GGA-PBEsol gives the (10-10) surface of ScInF6 in R-3 (8.1 Å film) (remark: doubtful: the cells may differ in a second way, such as a distortion that only some of them made, so their differences needn't come from the stated change) a conduction band minimum below the vacuum level of 5.22 eV. HSE06@PBE predicts that orthorhombic ZrGeTe<sub>4</sub>(110) surface in Cmc2<sub>1</sub>, orthorhombic (3.8 Å slab) has a conduction band minimum below the vacuum level of 3.41 eV.